formula & case & theory & remark & Ru 3d chemical shift relative to the same atom in the absence of the defect [eV] \\
\hline
amorphous SiO2 between Ru(0001) electrodes with 1.1 more O per nm² & Ru atom (bonded to 11 Ru at 2.55 to 2.75 Å; 2.6 Å from the defect's centre; 2.1 Å into the electrode from the electrode's outer plane) at a Ru vacancy (4.2 Å into the electrode from the electrode's outer plane) in a stack & LAK ΔSCF on r²SCAN geometries & atoms' shifts narrowly missed their lab check; one small model of the interface & -0.16 \\